{"formula": "bare W(110)", "case": "MoOCl4 adsorbed on a full inhibitor layer of aniline (bound by aniline → C6H6N* + ½ H2; 2.7 per nm²), less one molecule per cell,, 1.48 nm² cell, gas at 10 Pa", "xc": "transition-state theory on r2SCAN+rVV10", "remark": "not checked against measurements; with estimated vibrations", "log10 of the equilibrium fractional coverage by the intact molecule, ignoring reactions (400 °C)": 0.0}
{"formula": "amorphous Si₃N₄ with 4.3 NH₂ and 4.3 NH per 100 Å² of surface", "case": "tricarbonyl(trimethylenemethane)ruthenium adsorbed on a full inhibitor layer of octylphosphonic acid (bound by OctPO3H2 + NH2* → PC8H18O3* + NH3; 4.3 per nm²), less one molecule per cell,, 1.16 nm² cell, gas at 10 Pa", "xc": "transition-state theory on r2SCAN+rVV10", "remark": "not checked against measurements; energies may be too low, as the slab itself rearranged; one patch of a glass that a learned potential made; the reference layer relaxed to a lower form; the slab has a lower form; with estimated vibrations", "log10 of the equilibrium fractional coverage by the intact molecule, ignoring reactions (250 °C)": -7.7}